{"formula": "cubic ordered Mg0.25Zn0.75Se", "sg": "P-43m", "case": "potassium-for-magnesium substitution, ordered alloy, at the chemical-potential limit that minimizes the defect formation energy, μ_K = -2.18 eV and μ_Mg = -2.81 eV referenced to the elements", "xc": "r2SCAN with HSE06 band edges", "remark": "not converged with the cell's size; not checked against measurements", "formation energy with Fermi level at valence band top (charge +1) [eV]": 1.99, "formation energy with Fermi level at valence band top (charge -1) [eV]": 3.20, "formation energy with Fermi level in mid gap [eV]": 1.88}